The (11-20) surface of Sc2C (space group P-3m1) (9.9 Å film) was studied in PBEsol, where its near-Fermi-level density of states (DOS, window half-width ≈ 0.2 eV) equals 0.845 states/eV per atom. LaFeCoB2 (space group I-4m2) was studied in HSE06, where its GH equals 82.14 GPa, its isotropic Young's modulus in the Voigt–Reuss–Hill (VRH) scheme equals 206.7 GPa, its Hill-averaged Poisson ratio equals 0.258, its polycrystalline P-wave velocity equals 6.047 km/s, its aggregate shear-wave velocity VS equals 3.454 km/s and its Debye temperature from elastic constants equals 482.5 K. Within LDA, SnZrNb2S8 (space group P3m1) is found to have a near-Fermi-level density of states (DOS, window half-width ≈ 0.4 eV) of 0.358 states/eV per atom. The (100) surface of HfCuSiAs (space group P4/nmm) (3.6 Å film) was studied in AM05, where its calculated energy gap equals 0.00 eV. Within HSE06, a neutral N interstitial in Ca3IrSn3 (space group P-1) (28-atom cell, from the pure elements) (remark: doubtful: it includes the strain energy of another functional's geometry) is found to have a formation energy E_f of 0.69 eV. Zn substituting for Cu (next to 8 Cu and 4 Ta) in Ta2Cu3 (space group I4/mmm) (1 in 15) was studied in r²SCAN, where its near-Fermi-level density of states (DOS, window half-width ≈ 0.4 eV) equals 0.739 states/eV per atom. NbPt3Al2 (space group P4/mmm) was studied in EV93, where its near-Fermi-level density of states (DOS, window half-width ≈ 0.2 eV) equals 0.498 states/eV per atom. A two-dimensional structure of TlHCl2 (space group P2_1/m) (thickness of 2 layers) was studied in PBEsol, where its IP equals 6.81 eV. Within optPBE-vdW, a neutral bismuth-on-scandium antisite defect (site 3 of 3) in Sc4BiSe3 (space group Pmmm) (supercell size: 32 atoms) is found to have a near-Fermi-level density of states (DOS, window half-width ≈ 0.4 eV) of 0.611 states/eV per atom. The (010) surface of Cd3Se2Te (space group Cc) (7.6 Å film) was studied in HISS, where its IP equals 6.32 eV. The (001) surface of MnFe4 (space group I4/mmm) (7.0 Å film) was studied in PBEsol, where its average distance from each atom to its closest neighbor equals 2.401 Å, its film thickness (nucleus to nucleus) equals 5.583 Å and its minimum atomic pair distance r_min equals 2.396 Å. A neutral lanthanum vacancy in LaY2AlC (space group P4/mmm) (supercell size: 40 atoms) was studied in PBEsol, where its near-Fermi-level density of states (DOS, window half-width ≈ 0.4 eV) equals 0.696 states/eV per atom. Ag3Te2(0 0 1) surface (space group P-42_1m) (5.1-Å-thick slab) was studied in HSE06, where its calculated energy gap equals 0.00 eV. Within HSE06, Ti3Au5 (space group P4/mmm) is found to have a calculated energy gap of 0.00 eV. A neutral lanthanum interstitial in LaHCl2 (space group R3m) (supercell size: 28 atoms) was studied in r2SCAN+D3(BJ) (remark: doubtful), where its maximum local spin moment equals 0.463 Bohr magnetons. Within optB88-vdW, I substituting for Te in Nb5Te (space group C2/m) (1 in 4) (remark: doubtful: it includes the strain energy of another functional's geometry) is found to have a substitution energy of 1.47 eV.